Task: estimate the DFT-r2SCAN result for RbAgO (I4/mmm) (-1% biaxial strain in the (100) plane).
Answer: energy difference ΔE with respect to the unstrained lattice 0.952 meV per atom and half-trace of the in-plane stress tensor (compression negative) -0.543 GPa

Q: What does DFT-r2SCAN give for WSO$_{6}$ (P4mm, #99)?
A: The calculated density is 5.369 g/cm³, the mean nearest-neighbour (NN) spacing is 1.598 Å, the unit-cell edge length a is 4.834 Å, the c lattice constant is 4.128 Å and the average distance from the S site to its 3 nearest neighbors is 1.549 Å.

Task: estimate the DFT-PBE result for GaIn$_{4}$P$_{3}$As$_{2}$ (R3m, #160).
Answer: mean atomic volume 26.8 Å^3/atom

Task: estimate the rSCAN result for a nanosheet of SnSb$_{2}$S$_{2}$Te$_{2}$ (remark: doubtful: the k-points may have missed a band edge, or a crossing of bands).
Answer: valence band maximum below the vacuum level 5.37 eV

Q: What does DFT-PBE give for LiVO2 (I41/amd) (+2.4% uniaxial strain along [110], other dimensions held)?
A: The magnetic moment is 0.00 μ_B/atom.

Task: estimate the DFT-PBE result for Si4CGe3 (Pm) (+3.6% uniaxial strain along [001]).
Answer: energy difference ΔE with respect to the unstrained lattice 14.81 meV per atom and σ (uniaxial, tension positive) 6.904 GPa

Q: What does DFT-PBE give for InAl3P4 (R3m)?
A: The unit-cell edge length a is 3.969 Å, the c lattice constant is 38.97 Å, the calculated density is 2.995 g/cm³, the mean nearest-neighbour (NN) spacing is 2.399 Å, the d$_{min}$(In–first shell) is 2.502 Å and the distance from In to its farthest first-shell neighbor is 2.572 Å.

Q: What does DFT-PBE give for MoWO$_{6}$ (Pmm2, #25) ((001)-plane biaxial strain: +1.2%)?
A: The unit-cell edge length a is 3.836 Å, the cell length b is 7.625 Å, the c lattice constant is 3.992 Å, the calculated density is 5.344 g/cm³, the mean nearest-neighbour (NN) spacing is 1.837 Å and the d$_{min}$(W–first shell) is 1.773 Å.